First-principles data

Li2NbBiO6 [R3], neutral lithium vacancy (site 2 of 2), 40-atom cell, chemical potentials of the pure elements | DFT-PBEsol | defect formation energy 5.43 eV
TiSn2Se6 [R-3] | DFT-PBE | DOS within ~0.2 eV of E_F 0.437 states/eV per atom
ferroelectric LiTaO3 [R3c], Pb substituting for Li, 1 in 8 | BLYP (remark: doubtful: it includes the strain energy of another functional's geometry) | ΔE_sub 5.06 eV
(010)-oriented marcasite-type NiSb2 surface, 15.9 Å thick film | DFT (LDA) | DOS within ~0.2 eV of E_F 0.482 states/eV per atom